Simulation summary

Calculations on a sheet of GeSb2Te4 with DFT (LDA) (remark: doubtful) yield a VBM depth below vacuum of 5.35 eV.
Calculations on a sheet of Bi2S3 (+2% biaxial strain in its plane) with DFT (LDA) yield a VBM depth below vacuum of 6.57 eV.
With DFT-PBEsol, we obtain for a sheet of BiSbTe3 a VBM depth below vacuum of 5.17 eV.
Calculations on a nanosheet of In3Al2GaSe4Te2 (uniaxially strained by +0.75% along a shortest lattice vector) with DFT-PBEsol yield a VBM depth below vacuum of 5.60 eV.
Calculations on a sheet of InSe (-0.8% uniaxial strain in its plane, at right angles to a shortest lattice vector) with DFT-PBEsol yield a VBM depth below vacuum of 6.03 eV.
Calculations on a sheet of InI3 with PBE0@PBE yield a VBM depth below vacuum of 7.32 eV.
Calculations on a nanosheet of Pt3TeS2Se3 (in-plane ε_xx = ε_yy = +1%) with rSCAN yield a VBM depth below vacuum of 5.98 eV.
Calculations on a nanosheet of HSnPO3 (uniaxial strain ε_yy = +2.25%, y in-plane and ⊥ shortest lattice vector) with DFT (r2SCAN) yield a VBM depth below vacuum of 6.40 eV.
Calculations on a nanosheet of Bi2Te3 with HSE06@PBE yield a VBM depth below vacuum of 5.62 eV.
Calculations on a sheet of SbI3 with DFT (r2SCAN) yield a VBM depth below vacuum of 6.38 eV.
With DFT-PBE, we obtain for a sheet of CuCl2 (+3% uniaxial strain in its plane, at right angles to a shortest lattice vector, other dimensions held) (remark: doubtful) a VBM depth below vacuum of 6.59 eV.
Calculations on a nanosheet of MoS2 (in-plane ε_xx = ε_yy = +1.2%) with HSE06@PBE yield a VBM depth below vacuum of 6.05 eV.